Formula	Space group	Functional	Remark	Formation enthalpy [eV/atom]
tetragonal Mo₄Ir₃Rh	I4/mmm, tetragonal	HSE06	-	-0.3
tetragonal MgCaTe₂	P4/mmm, tetragonal	LDA	-	-1.3
trigonal Zr₃PtS₃Se₅	P3m1, trigonal	vdW-DF2	-	-1.2
orthorhombic ordered Ga₀.₇₅Al₀.₂₅As	Pmm2, orthorhombic	BEEF-vdW	-	-0.4
Pd6CuAg2Zn3	P-1	PET-MAD-S 1.6 (machine-learned potential)	-	-0.3
rhombohedral K₃SbS₃ (potassium thioantimonite)	R3m, rhombohedral	AM05	doubtful: it includes the strain energy of another functional's geometry	-0.9
trigonal HfZrO	P3m1, trigonal	r²SCAN	-	-1.9
tetragonal CdIn₂Te₄ (cadmium indium telluride)	I4/m, tetragonal	PBEsol	-	-0.2
tetragonal Cs₂CaCdBi₂	P-4m2, tetragonal	N12	-	-0.4
tetragonal Sc₃Ru₂Cd	P4/mmm, tetragonal	PET-OMAD-S (machine-learned potential)	-	-0.5
rhombohedral Sn₃GeSi₁₀	R3m, rhombohedral	HSE06	doubtful: it includes the strain energy of another functional's geometry	0.1
SrCoO6Cl	P312	RPA@r2SCAN	-	-0.7